Calculated properties

[LAK on r2SCAN geometries] non-crystalline In-Zn oxide of metal composition In:Zn = 1:1, O atom (bonded to 2 In and 2 Zn at 1.96 to 2.23 Å), pristine, quenched model 3 (remark: such values missed their lab check; a learned potential made the glass): ¹⁷O quadrupolar coupling constant C_Q = 1.83 MHz